Computed values

the Bethe-Salpeter equation (on r2SCAN's bands) gives Na₃VOS₃ (Cmc2₁) (gap: G0W0) a BSE binding energy of the lowest singlet exciton of 1.498 eV and a ΔE_ST of 352.8 meV. the Bethe-Salpeter equation (on r2SCAN's bands) predicts that orthorhombic KH₂PO₄ (gap: G0W0) has a BSE binding energy of the lowest singlet exciton of 1.332 eV, a splitting between the lowest singlet and the lowest bright exciton of 277 meV, an energy difference ΔE between the first non-dark singlet state and the lowest singlet state of 0.000 meV, a total oscillator strength f_tot of the first bright exciton of 0.12 per nm³, a f_osc (first bright exciton, optimal polarization) of 0.4 per nm³ and a ΔE_ST of 233.0 meV. the Bethe-Salpeter equation (on r2SCAN's bands) predicts that Cs₂TlInCl₆ (P2₁/c) (gap: HSE06) has a BSE binding energy of the lowest singlet exciton of 0.732 eV. the Bethe-Salpeter equation (on r2SCAN's bands) predicts that Hg₃SO₄ (C2) has a BSE binding energy of the lowest singlet exciton of 0.487 eV, a splitting between the lowest singlet and the lowest bright exciton of 0.000 meV, a total oscillator strength f_tot of the first bright exciton of 9.15 per nm³, a f_osc (first bright exciton, optimal polarization) of 27.5 per nm³ and a ΔE_ST of 368.0 meV. the Bethe-Salpeter equation (on r2SCAN's bands) gives Na₂ZnSiO₄ (Pc) a BSE binding energy of the lowest singlet exciton of 0.819 eV, a splitting between the lowest singlet and the lowest bright exciton of 228 meV, a total oscillator strength f_tot of the first bright exciton of 0.28 per nm³, a f_osc (first bright exciton, optimal polarization) of 0.8 per nm³ and a ΔE_ST of 163.0 meV. the Bethe-Salpeter equation (on r2SCAN's bands) gives Ag₂CO₃ (P2₁/m) a BSE binding energy of the lowest singlet exciton of 0.454 eV, an energy difference ΔE between the first non-dark singlet state and the lowest singlet state of 0.000 meV and a ΔE_ST of 384.8 meV. the Bethe-Salpeter equation (on r2SCAN's bands) predicts that Ba2NbO3N (Imm2) has a BSE binding energy of the lowest singlet exciton of 0.534 eV, an energy difference ΔE between the first non-dark singlet state and the lowest singlet state of 0.000 meV and a ΔE_ST of 119.3 meV. the Bethe-Salpeter equation (on r2SCAN's bands) gives cubic elpasolite Cs₂KInCl₆ a BSE binding energy of the lowest singlet exciton of 1.502 eV, a splitting between the lowest singlet and the lowest bright exciton of 430 meV, a total oscillator strength f_tot of the first bright exciton of 1.63 per nm³, a f_osc (first bright exciton, optimal polarization) of 1.6 per nm³ and a ΔE_ST of 210.3 meV. the Bethe-Salpeter equation (on r2SCAN's bands) predicts that Ba₄SnS₄F₄ (I4̄2m) (gap: HSE06) has a BSE binding energy of the lowest singlet exciton of 1.282 eV, a splitting between the lowest singlet and the lowest bright exciton of 291 meV, an energy difference ΔE between the first non-dark singlet state and the lowest singlet state of 291 meV and a ΔE_ST of 303.9 meV. the Bethe-Salpeter equation (on r2SCAN's bands) gives rock-salt KBr a BSE binding energy of the lowest singlet exciton of 0.959 eV, a splitting between the lowest singlet and the lowest bright exciton of 0.000 meV, a total oscillator strength f_tot of the first bright exciton of 7.90 per nm³, a f_osc (first bright exciton, optimal polarization) of 7.9 per nm³ and a ΔE_ST of 151.1 meV. Experimentally, it has an exciton binding energy of 0.7 eV. the Bethe-Salpeter equation (on r2SCAN's bands) predicts that brannerite-type MgV₂O₆ (C2/m) has a BSE binding energy of the lowest singlet exciton of 0.943 eV, a splitting between the lowest singlet and the lowest bright exciton of 0.000 meV, an energy difference ΔE between the first non-dark singlet state and the lowest singlet state of 0.000 meV, a total oscillator strength f_tot of the first bright exciton of 0.29 per nm³, a f_osc (first bright exciton, optimal polarization) of 0.9 per nm³ and a ΔE_ST of 401.3 meV. the Bethe-Salpeter equation (on r2SCAN's bands) predicts that L-SbOF (Pnma) has a BSE binding energy of the lowest singlet exciton of 0.491 eV, a splitting between the lowest singlet and the lowest bright exciton of 34 meV and a ΔE_ST of 539.3 meV.